When MnRuBr6 in C2/m (-0.8% biaxial strain in the (010) plane) is calculated with rev-vdW-DF2, the DOS near E_F (about ±0.2 eV) is 0.756 states/eV per atom, the spin polarization near E_F is -15.76 %, the max. atomic spin moment m_s is 3.863 Bohr magnetons, the elastic strain energy is 0.723 meV per atom and the average in-plane normal stress (+ tensile, − compressive) is -0.520 GPa. We ran r2SCAN meta-GGA on PdPt3In4 in Im-3m and found that its DOS near E_F (about ±0.2 eV) is 0.307 states/eV per atom. When Ir₃Te₄ in R-3m (+1.6% equibiaxial strain in (11-20)) is calculated with BLYP, the DOS near E_F (about ±0.2 eV) is 0.949 states/eV per atom. We ran WC on Tl₂CuNiCl₆ in P-3m1 and found that its DOS near E_F (about ±0.2 eV) is 0.416 states/eV per atom, its spin polarization near E_F is 90.02 % and its max. atomic spin moment m_s is 1.339 Bohr magnetons. We ran SCAN+rVV10 on CaLaAuGa in F-43m and found that its DOS near E_F (about ±0.2 eV) is 0.569 states/eV per atom and its average v_F is 5.419 10⁵ m/s. We ran DFT (PBEsol) on V₂Ni₃ in I4/mmm and found that its DOS near E_F (about ±0.2 eV) is 1.002 states/eV per atom. We ran DFT (PBEsol) on Al₃NbMo₄ in P4/mmm (-0.5% equibiaxial strain in (100)) and found that its DOS near E_F (about ±0.2 eV) is 0.622 states/eV per atom, its elastic strain energy is 1.140 meV per atom and its average in-plane normal stress (+ tensile, − compressive) is -2.120 GPa. We ran DFT (PBEsol) on PtHg₅ in P-62m and found that its DOS near E_F (about ±0.2 eV) is 0.335 states/eV per atom. We ran HSE06 hybrid DFT on Ba₆MgPbO₂ in Fm-3m (+1% equibiaxial strain in (001)) and found that its DOS near E_F (about ±0.2 eV) is 0.820 states/eV per atom, its elastic strain energy is 0.677 meV per atom and its average in-plane normal stress (+ tensile, − compressive) is 0.354 GPa. We ran r2SCAN meta-GGA on Hf₃Zr₃CoBi₂ in P-62m and found that its DOS near E_F (about ±0.2 eV) is 0.671 states/eV per atom. We ran DFT-LDA on Ti5WRu4 in P4/mmm (on the lattice of V5WRu4) and found that its DOS near E_F (about ±0.2 eV) is 0.510 states/eV per atom. When LaPtPd₂Ga₂ in Cmmm (-1.2% equibiaxial strain in (010)) is calculated with DFT (PBEsol), the DOS near E_F (about ±0.2 eV) is 0.454 states/eV per atom, the elastic strain energy is 4.429 meV per atom and the average in-plane normal stress (+ tensile, − compressive) is -3.315 GPa. When Sr₅Ag in P4/mmm (-1% equibiaxial strain in (100)) is calculated with DFT (PBEsol), the DOS near E_F (about ±0.2 eV) is 0.902 states/eV per atom, the elastic strain energy is 1.125 meV per atom and the average in-plane normal stress (+ tensile, − compressive) is -0.430 GPa. When WTi2O6 in P-31m is calculated with DFT (PBEsol), the DOS near E_F (about ±0.2 eV) is 0.524 states/eV per atom, the spin polarization near E_F is 44.42 % and the max. atomic spin moment m_s is 0.668 Bohr magnetons. When niobium(IV) oxide in I4₁/amd (+1.5% equibiaxial strain in (001)) is calculated with AM05, the DOS near E_F (about ±0.2 eV) is 0.286 states/eV per atom. When KReBr₆ in R-3 (-3% equibiaxial strain in (0001)) is calculated with revTPSS, the DOS near E_F (about ±0.2 eV) is 0.595 states/eV per atom, the spin polarization near E_F is 100 % and the max. atomic spin moment m_s is 1.597 Bohr magnetons. When Gd₄BiSbS₄ in P4/mmm is calculated with HSE06 hybrid DFT, the DOS near E_F (about ±0.2 eV) is 0.388 states/eV per atom, the spin polarization near E_F is 1.30 % and the max. atomic spin moment m_s is 7.026 Bohr magnetons. We ran HSE06 hybrid DFT on iron tetraboride in Pnnm and found that its DOS near E_F (about ±0.2 eV) is 0.191 states/eV per atom. When Si₂C₃ in R3m (at a pressure of 2 GPa) is calculated with r2SCAN+rVV10 (remark: doubtful: the cell's symmetry or starting geometry may have kept it from a lower structure), the DOS near E_F (about ±0.2 eV) is 0.121 states/eV per atom. We ran WC on V₄Mo₃Co in P4/mmm and found that its DOS near E_F (about ±0.2 eV) is 0.928 states/eV per atom, its spin polarization near E_F is 19.05 % and its max. atomic spin moment m_s is 0.857 Bohr magnetons. We ran r2SCAN+rVV10 on SnTaMoS₆ in P3m1 (at a pressure of 1.5 GPa) and found that its DOS near E_F (about ±0.2 eV) is 0.324 states/eV per atom. We ran WC+SOC on bcc indium metal and found that its DOS near E_F (about ±0.2 eV) is 0.458 states/eV per atom and its average v_F is 14.60 10⁵ m/s. We ran DFT (PBEsol) on MoPtCo6 in P4/mmm and found that its DOS near E_F (about ±0.2 eV) is 1.123 states/eV per atom, its spin polarization near E_F is -40.89 % and its max. atomic spin moment m_s is 1.385 Bohr magnetons. When MnCoSi in P-62m is calculated with WC, the DOS near E_F (about ±0.2 eV) is 0.757 states/eV per atom, the spin polarization near E_F is -12.24 % and the max. atomic spin moment m_s is 2.609 Bohr magnetons. In the lab, MnCoSi (TiNiSi type, Pnma) shows an ordered moment of 3 μB (for Mn, approximate). When TaNbN2 in Cm is calculated with revTPSS, the DOS near E_F (about ±0.2 eV) is 0.261 states/eV per atom. We ran DFT (PBEsol) on W₂Ru₃Ni in Cm (+2.4% biaxial (100) strain at constant perpendicular cell length) and found that its DOS near E_F (about ±0.2 eV) is 1.117 states/eV per atom, its elastic strain energy is 31.08 meV per atom and its average in-plane normal stress (+ tensile, − compressive) is 14.07 GPa. We ran MS2 on LaFeCN in P4/nmm (at a pressure of 10 GPa) and found that its DOS near E_F (about ±0.2 eV) is 0.376 states/eV per atom. When NbAlCo₂ in Amm2 (in the unit cell of NbIrCo₂) is calculated with r2SCAN meta-GGA, the DOS near E_F (about ±0.2 eV) is 0.690 states/eV per atom. When Fe₃NiN₄ in P-43m is calculated with DFT (PBEsol), the DOS near E_F (about ±0.2 eV) is 0.593 states/eV per atom. When ZrSeTe in P6₃mc is calculated with DFT (PBEsol), the DOS near E_F (about ±0.2 eV) is 0.247 states/eV per atom. When Cu₃AsS₄ in P-43m (under uniaxial strain of +1% in the [001] direction) is calculated with DFT (PBEsol), the DOS near E_F (about ±0.2 eV) is 0.315 states/eV per atom, the elastic strain energy is 0.215 meV per atom and the applied uniaxial stress (σ > 0 for tension) is 0.522 GPa. We ran HSE06 hybrid DFT on Ru₃As in Pm-3n and found that its DOS near E_F (about ±0.2 eV) is 0.928 states/eV per atom.